Calculated properties

Within DFT (r2SCAN), the (001) surface of BiCu3Se4 in I-42m (ending in half a plane of Cu over 2 Se) is found to have a surface formation energy of 0.4 J m-2.
Within DFT (r2SCAN), the (101) surface of Ba3Sc2O6 in I4/mmm (ending in ScO over O) is found to have a surface formation energy of 0.8 J m-2.
The (10-11) surface of MoN in P63/mmc (ending in half a plane of Mo over Mo and N) was studied in DFT (r2SCAN), where its surface formation energy equals 2.1 J m-2.
A (0 0 1)-oriented surface of orthorhombic Rb2BiMoO4(PO4) in Ibca, orthorhombic (outermost layer 2 O, subsurface Mo) was studied in DFT (r2SCAN), where its surface formation energy equals 0.2 J m-2.
rhombohedral Li3Ga2(01-12) surface in R-3m, rhombohedral (outermost layer a half layer of Li, subsurface Li and Ga) was studied in DFT (r2SCAN), where its surface formation energy equals 0.8 J m-2.
Heusler Ru2TiSi(1 1 0) surface (outermost layer Ru2TiSi, subsurface Ru2TiSi) was studied in DFT (r2SCAN), where its surface formation energy equals 2.7 J m-2.
cubic Cd3ZnTe4(1 0 0) surface in P-43m, cubic (outermost layer a half layer of Cd, subsurface 2 Te) was studied in r²SCAN+rVV10, where its surface formation energy equals 0.5 J m-2.
orthorhombic CaIr2O6(0 1 0) surface in Pnma, orthorhombic (outermost layer a half layer of CaO2, subsurface O) was studied in DFT (r2SCAN), where its surface formation energy equals 1.2 J m-2.
tetragonal Mn2FeB2(2 0 1) surface in P4/mbm, tetragonal (outermost layer B, subsurface Mn) was studied in DFT (r2SCAN), where its surface formation energy equals 2.6 J m-2.
orthorhombic RbAuUSe3(0 1 0) surface in Cmcm, orthorhombic (outermost layer a half layer of Rb, subsurface 2 Se) was studied in r²SCAN+rVV10, where its surface formation energy equals 0.4 J m-2.
Within r²SCAN+rVV10, trigonal BaCa2Se3(10-11) surface in P-3m1, trigonal (outermost layer a half layer of Ba, subsurface Se) is found to have a surface formation energy of 0.7 J m-2.
Within r²SCAN+U, monoclinic MnNbO4(1 0 0) surface in C2/m, monoclinic (outermost layer O, subsurface Nb) is found to have a surface formation energy of 0.8 J m-2.
Within DFT (r2SCAN), hexagonal SrTa4O11(10-10) surface in P6_322, hexagonal (outermost layer 2 O, subsurface 2 O and 2 Ta) is found to have a surface formation energy of 1.3 J m-2.
Within DFT (r2SCAN), orthorhombic bismuth tantalate(0 1 0) surface in Pnc2, orthorhombic (outermost layer O, subsurface O and BiTa) is found to have a surface formation energy of 0.6 J m-2.
tetragonal distrontium iridium tetroxide(0 0 1) surface in I4/mmm, tetragonal (outermost layer O, subsurface Sr) was studied in DFT (r2SCAN), where its surface formation energy equals 0.8 J m-2.
The (100) surface of Sr5Nb5O17 in Pnnm (ending in 3 O (out of 5 O) over 2 O (out of 5 O), O, Sr, Nb, Sr3Nb3O5, Nb, Sr, O and 5 O) was studied in DFT (r2SCAN), where its surface formation energy equals 1.2 J m-2.
Within DFT (r2SCAN), rhombohedral Sr3In(BO3)3(11-20) surface in R-3, rhombohedral (outermost layer SrO, subsurface Sr) is found to have a surface formation energy of 1.0 J m-2.
Within r²SCAN+U, monoclinic Y2VO5(2 0 -1) surface in C2/c, monoclinic (outermost layer O, subsurface O) is found to have a surface formation energy of 0.9 J m-2.
monoclinic RbNa7Co2O6(1 1 0) surface in C2/m, monoclinic (outermost layer a half layer of Rb, subsurface Na) was studied in r²SCAN+U, where its surface formation energy equals 0.4 J m-2.
Within DFT (r2SCAN), orthorhombic YNiSi(1 0 0) surface in Pnma, orthorhombic (outermost layer Y, subsurface NiSi) is found to have a surface formation energy of 1.7 J m-2.
monoclinic Cd5ZnO6(1 1 -1) surface in C2/m, monoclinic (outermost layer O, subsurface 2 Cd) was studied in DFT (r2SCAN), where its surface formation energy equals 1.2 J m-2.
ε-diiron nitride(10-10) surface in P-31m, trigonal (outermost layer Fe2N, subsurface Fe2N and Fe2N) was studied in DFT (r2SCAN), where its surface formation energy equals 1.6 J m-2.
hexagonal BaAu2(0001) surface in P6/mmm, hexagonal (outermost layer a half layer of Ba, subsurface 2 Au) was studied in DFT (r2SCAN), where its surface formation energy equals 0.8 J m-2.
Within DFT (r2SCAN), tetragonal manganese disilicide(0 0 1) surface in P4/mmm, tetragonal (outermost layer Si, subsurface Mn) is found to have a surface formation energy of 2.0 J m-2.
Within r²SCAN+rVV10, orthorhombic arsenic dioxide(1 0 1) surface in Pnma, orthorhombic (outermost layer As, subsurface 2 O) is found to have a surface formation energy of 0.7 J m-2.
fluorite-type barium chloride(3 3 1) surface (outermost layer Cl, subsurface Ba) was studied in r²SCAN+rVV10, where its surface formation energy equals 0.4 J m-2.
paramontroseite vanadium dioxide(1 0 0) surface (outermost layer O, subsurface V) was studied in DFT (r2SCAN), where its surface formation energy equals 0.5 J m-2.
Within DFT (r2SCAN), orthorhombic CaGe(0 1 0) surface in Cmcm, orthorhombic (outermost layer Ca, subsurface Ge) is found to have a surface formation energy of 0.5 J m-2.
The (111) surface of SrGa2B2O7 in Cmcm (ending in half a plane of O over GaB, O, half a plane of O and O) was studied in DFT (r2SCAN), where its surface formation energy equals 1.1 J m-2.
orthorhombic Sc5Pd4Si6(1 0 0) surface in Immm, orthorhombic (outermost layer Sc5Pd4Si6, subsurface Sc5Pd4Si6) was studied in DFT (r2SCAN), where its surface formation energy equals 2.0 J m-2.
monoclinic MnTe2S6(2 0 -1) surface in C2/m, monoclinic (outermost layer 2 S, subsurface S) was studied in r²SCAN+rVV10, where its surface formation energy equals 0.1 J m-2.
hexagonal Dy5Tl3(10-10) surface in P6_3/mcm, hexagonal (outermost layer Tl, subsurface Dy) was studied in DFT (r2SCAN), where its surface formation energy equals 1.2 J m-2.